Q: What does r2SCAN give for BaIr₂ (Fd3̄m)?
A: The volume is 20.4 A^3/atom.

Q: What does r2SCAN give for BeSc4SiS3 (P3m1)?
A: The calculated density is 3.44 g/cm³, the E_hull (compound itself excluded from the hull) is -13 meV/atom, the cohesion energy is 5.35 eV/atom and the N(EF) is 0.43 per eV per atom.